When CsLiCd$_{3}$O$_{4}$ in Cm is calculated with DFT-PBEsol, the electron effective mass is 0.23 electron masses.
When W$_{3}$Te$_{4}$ in P6$_{3}$/m (-3% strain applied along the [1-100] axis) is calculated with PET-OMat-S (machine-learned potential), the volume is 24.6 Å³ per atom.
When Li3PSe4 in P-43m is calculated with DFT-PBEsol, the lowest optical phonon at the zone centre (negative if imaginary) is 54.79 cm⁻¹, the mean electronic relative permittivity is 3.210, the mean lattice thermal conductivity at 300 K is 1.937 W/(m K), the mean lattice thermal conductivity at 300 K with a single isotope of each element is 1.955 W/(m K), the long-wavelength refractive index (mean over directions) is 1.792 and the birefringence (extraordinary less ordinary index) is 0.000.
We ran r2SCAN+D3(BJ) on InSeS in P2$_{1}$/c and found that its hole mass (harmonic mean over directions) is 0.973 m_e.
When Ga$_{4}$Al$_{2}$N$_{4}$SbP in Cm ((100) plane strained biaxially by +3%, remaining dimensions unchanged) is calculated with DFT-HSE06, the calculated band gap is 0.00 eV.
We ran DFT-r2SCAN on ordered Mg$_{0.5}$Hg$_{0.25}$Zn$_{0.25}$S in R3m and found that its hole mass (harmonic mean over directions) is 0.499 m_e.
We ran DFT-HSE06 on InAl$_{2}$BP$_{4}$ in R3m (under an applied pressure of 8 GPa) and found that its calculated band gap is 0.74 eV.
We ran DFT-PBEsol on In$_{4}$Al$_{2}$PAs$_{5}$ in P3m1 and found that its electron effective mass is 0.03 electron masses.
When Si$_{2}$C in I-4m2 is calculated with vdW-DF-cx, the density of states within about 0.2 eV of the Fermi level is 0.209 states/eV per atom.
When BaCaMg in I4mm (same cell size and shape as BaCaZn) is calculated with rMS-RPBEl, the density of states within about 0.2 eV of the Fermi level is 1.108 states/eV per atom and the mean Fermi velocity is 3.219 10⁵ m/s.
When CaPt2SiGe in I4mm is calculated with optPBE-vdW, the density of states within about 0.2 eV of the Fermi level is 0.505 states/eV per atom.
We ran N12 on Ru$_{3}$IrGeSi$_{3}$ in R3 and found that its formation energy is -0.72 eV per atom.
When ordered Mn$_{2}$Ga$_{0.5}$Al$_{0.5}$ in Cmmm (-2.4% isotropic strain within the (001) plane) is calculated with DFT-r2SCAN, the lattice constant a is 3.834 Å, the lattice constant b is 8.601 Å, the lattice constant c is 3.989 Å, the density is 7.990 g/cm³, the mean distance to the nearest neighbour is 2.344 Å and the shortest distance from Ga to its first shell of neighbours is 2.447 Å.
When Mg$_{6}$Pd$_{2}$Zn in P-3m1 is calculated with PET-MAD-S 1.6 (machine-learned potential), the volume is 17.8 Å³ per atom.
We ran HSEsol+SOC on AlB2-type TiB$_{2}$ in P6/mmm and found that its density of states within about 0.4 eV of the Fermi level is 0.109 states/eV per atom.
We ran optB88-vdW on In2Ga3SbAs4 in R3m and found that its volume is 27.3 Å³ per atom.
When LaYO3 in P21/m is calculated with DFT-r2SCAN, the energy relative to the Pnma structure is 80.75 meV/atom.
When Nb$_{2}$RuAl$_{3}$ in R-3m is calculated with PET-OMAD-S (machine-learned potential), the lowest optical phonon at the zone centre (negative if imaginary) is 81.17 cm⁻¹.
We ran PET-OMat-S (machine-learned potential) on Ga$_{5}$AlP$_{4}$As$_{2}$ in P3m1 (remark: without LO-TO splitting) and found that its highest zone-center phonon is 430 cm⁻¹.
We ran DFT-PBEsol on Cd$_{2}$VO$_{4}$ in C2/m and found that its bulk modulus is 126 GPa.
When Cd3HgZn2Se6 in P3m1 is calculated with DFT-PBEsol (remark: without LO-TO splitting), the highest zone-center phonon is 226 cm⁻¹.
When As$_{2}$Al$_{2}$N$_{3}$P in Pmm2 is calculated with DFT-PBEsol, the lowest optical phonon at the zone centre (negative if imaginary) is 77.40 cm⁻¹.
We ran PET-MAD-S 1.6 (machine-learned potential) on In$_{2}$Al$_{2}$PBi$_{3}$ in P3m1 and found that its lowest optical phonon at the zone centre (negative if imaginary) is 24.88 cm⁻¹.
We ran DFT-HSE06 on MgLaZnIn2 in I4mm and found that its lowest optical phonon at the zone centre (negative if imaginary) is 68.82 cm⁻¹.